compound; system; theory; remark; lowest Hirshfeld spin population on one N,N'-dimethylacetamidinato ligand; highest Hirshfeld spin population on one N,N'-dimethylacetamidinato ligand
gaseous MoO(Me-amd)2⁻; doublet, anion of: bis(N,N'-dimethylacetamidinato)oxomolybdenum; ωB97X-D3(BJ); the ion is at best metastable; 0.04; 0.86